Computed values

crystal; symmetry; system; theory; remark; result; lab value
Pb3Si7; I-4m2; -; PET-OMat-S (machine-learned potential); -; lowest optical phonon at the zone centre (negative if imaginary) 17.55 cm⁻¹; -
CdZn2Al2O6; R3m, No. 160; -; MACE-MPA-0+D3(BJ) (machine-learned potential); -; lowest optical phonon at the zone centre (negative if imaginary) 41.59 cm⁻¹; -
KEuHfCrO6; F-43m; -; PET-OMat-S (machine-learned potential); -; lowest optical phonon at the zone centre (negative if imaginary) -146.2 cm⁻¹; -
SnPbS2; P4/mmm, No. 123; applied [110]–[001] shear of +4.5%; DFT (PBEsol); -; lowest optical phonon at the zone centre (negative if imaginary) -89.05 cm⁻¹; -
BeCd3S3Se; R3m, No. 160; -; PET-OMAD-S (machine-learned potential); -; lowest optical phonon at the zone centre (negative if imaginary) 29.48 cm⁻¹; -
ordered ZnSe0.25Te0.75; R3m, No. 160; -; PET-MAD-S 1.6 (machine-learned potential); -; lowest optical phonon at the zone centre (negative if imaginary) 36.95 cm⁻¹; -
ordered VCl1.5Br1.5; -; 2D form; DFT (PBE); -; lowest optical phonon at the zone centre (negative if imaginary) 68.07 cm⁻¹; -
LiFe2ZnAs2; P4mm, No. 99; uniaxially strained by +2% along [001], zero transverse strain; DFT (PBE); -; lowest optical phonon at the zone centre (negative if imaginary) 111.3 cm⁻¹; -
columbite titanium(IV) oxide; -; [001] axis strained uniaxially by +1.6%; DFT (PBE); -; lowest optical phonon at the zone centre (negative if imaginary) 125.2 cm⁻¹; -
ordered In0.75Al0.25Sb0.5P0.5; Amm2, No. 38; -; PET-OMat-S+D3(BJ) (machine-learned potential); -; lowest optical phonon at the zone centre (negative if imaginary) 34.34 cm⁻¹; -
B20 cobalt monosilicide; P213, No. 198; (001) biaxial strain, ε = +1%; GFN1-xTB (tight binding); -; lowest optical phonon at the zone centre (negative if imaginary) 160.1 cm⁻¹; -
Mo2TiNbN4; Pmmm, No. 47; -; MACE-MPA-0 (machine-learned potential); -; lowest optical phonon at the zone centre (negative if imaginary) -206.9 cm⁻¹; -
Hg3STe2; P3m1, No. 156; [0001] axis strained uniaxially by +0.75%; PBE+D3; -; lowest optical phonon at the zone centre (negative if imaginary) 13.53 cm⁻¹; -
Ga3PAs2; P3m1, No. 156; (0001) biaxial strain, ε = +1.5%; GFN1-xTB (tight binding); -; lowest optical phonon at the zone centre (negative if imaginary) 47.07 cm⁻¹; -
Sc6GaN7; C2/m, No. 12; -; DFT (PBEsol); -; lowest optical phonon at the zone centre (negative if imaginary) 106.0 cm⁻¹; -
MgAg2; Cmcm, No. 63; 12 GPa; WC; doubtful: it relaxed to a cell whose proportions differ from the given one's by over 8%; lowest optical phonon at the zone centre (negative if imaginary) 25.48 cm⁻¹; -
InGaN2; P3m1; -; GFN1-xTB (tight binding); -; lowest optical phonon at the zone centre (negative if imaginary) 78.70 cm⁻¹; -
LiCl; P63mc; +0.8% uniaxial strain along [0001]; DFT (PBE); -; "lowest optical phonon at the zone centre (negative if imaginary) 72.91 cm⁻¹; mean electronic relative permittivity 2.454"; unstrained LiCl (phase not stated): electronic permittivity 2.78 (4 K)
BAl3As3Sb; Ima2, No. 46; -; SevenNet-0 (machine-learned potential); -; lowest optical phonon at the zone centre (negative if imaginary) 62.45 cm⁻¹; -
B2NP; R3m, No. 160; (0001) biaxial strain, ε∥ = +3%, ε⊥ = 0; SevenNet-0 (machine-learned potential); -; lowest optical phonon at the zone centre (negative if imaginary) 269.5 cm⁻¹; -
SrAu2; P6/mmm, No. 191; (0001) biaxial strain, ε = -0.5%; PBE+D3(BJ); -; lowest optical phonon at the zone centre (negative if imaginary) 50.14 cm⁻¹; -
AlCu; P4/mmm, No. 123; -; vdW-DF-cx; -; lowest optical phonon at the zone centre (negative if imaginary) 231.3 cm⁻¹; -
SnSSe; P-3m1, No. 164; -; PET-MAD-S 1.6+D3(BJ) (machine-learned potential); -; lowest optical phonon at the zone centre (negative if imaginary) 26.55 cm⁻¹; -
LaNi3B4O12; R32, No. 155; -; SevenNet-0 (machine-learned potential); -; lowest optical phonon at the zone centre (negative if imaginary) 30.28 cm⁻¹; -
ordered Hf0.5Zr0.5SiO4; C222, No. 21; -; DFT (r2SCAN); -; lowest optical phonon at the zone centre (negative if imaginary) 97.02 cm⁻¹; -
In3GaN3As; P3m1, No. 156; (11-20) biaxial strain, ε∥ = +2%, ε⊥ = 0; DFT (PBEsol); -; lowest optical phonon at the zone centre (negative if imaginary) 33.74 cm⁻¹; -
Pb2SiC2; R3m; -; PET-MAD-S 1.6 (machine-learned potential); doubtful: it relaxed to a cell whose proportions differ from the given one's by over 8%; lowest optical phonon at the zone centre (negative if imaginary) -379.2 cm⁻¹; -
vacancy-ordered double perovskite caesium hexachloroplumbate(IV); -; 6 GPa; DFT (PBE); -; "lowest optical phonon at the zone centre (negative if imaginary) 62.54 cm⁻¹; birefringence (extraordinary less ordinary index) 0.000"; -
InGa2As2Sb; Imm2, No. 44; -; PET-OMat-S (machine-learned potential); -; lowest optical phonon at the zone centre (negative if imaginary) 49.59 cm⁻¹; -
Pt2NiCu3; P-3m1, No. 164; -; EAM (force field); -; lowest optical phonon at the zone centre (negative if imaginary) 39.68 cm⁻¹; -
YbSi; Cmcm, No. 63; [100] axis strained uniaxially by -0.8%; DFT (r2SCAN); -; lowest optical phonon at the zone centre (negative if imaginary) 85.18 cm⁻¹; -
HfTi2NbN4; Pmm2, No. 25; -; MACE-MPA-0 (machine-learned potential); -; lowest optical phonon at the zone centre (negative if imaginary) 83.65 cm⁻¹; -